DFT results

PBEsol run on trigonal Ga2PAs (P3m1) finished: frequency of the lowest Γ-point optical mode (negative values denote imaginary frequencies) = 62.06 cm-1
PBE run on rhombohedral MgGeN2 (R3m), under 10 GPa pressure finished: frequency of the lowest Γ-point optical mode (negative values denote imaginary frequencies) = 145.5 cm-1